Simulation summary

Calculations on B2Al2NP3 (space group P3m1) (-0.5% uniaxial strain along [11-20]) with r2SCAN meta-GGA yield a mean strain normal to the load axis of 0.078 %. Calculations on Ga2S3 (space group I41md) (-2% uniaxial strain along [001]) with HSE06 hybrid DFT yield a mean strain normal to the load axis of 0.230 %. Calculations on TlGaSSe (space group P3m1) (+1.5% uniaxial deformation along [1-100]) with HSE06+D3 yield a mean strain normal to the load axis of -0.427 %. Calculations on K5AgO2Se (space group P4/mmm) (-1% uniaxial strain along [001]) with HSE06 hybrid DFT yield a mean strain normal to the load axis of 0.295 %. Calculations on PtNi7 (space group P-6m2) (+1% uniaxial strain along [11-20]) with DFT (PBEsol) yield a mean strain normal to the load axis of -0.315 %. Calculations on In6AlSb7 (space group R3m) (-2% uniaxial deformation along [0001]) with r2SCAN meta-GGA yield a mean strain normal to the load axis of 0.469 %. Calculations on 1T-TaS2 (-1% uniaxial deformation along [11-20]) with r2SCAN+D3(BJ) yield a mean strain normal to the load axis of 0.210 %. With r2SCAN meta-GGA, we obtain for Hg2PoTe (space group P4/mmm) (+1% uniaxial strain along [110]) a mean strain normal to the load axis of -0.254 %. With r2SCAN meta-GGA, we obtain for Ti3Co3GeSi2 (space group P-6) (-1.5% uniaxial deformation along [0001]) a mean strain normal to the load axis of 0.507 %. With HSE06 hybrid DFT, we obtain for ordered Cd0.5Zn0.5Te (space group P-4m2) (+1% uniaxial deformation along [110]) a mean strain normal to the load axis of -0.374 %. With r2SCAN meta-GGA, we obtain for CaMgPd2Si2 (space group P-3m1) (+0.5% uniaxial deformation along [11-20]) a mean strain normal to the load axis of -0.164 %. Calculations on orthorhombic SiS2 (space group Ibam) (+1% uniaxial strain along [001]) with HSE06+D3 yield a mean strain normal to the load axis of -0.092 %.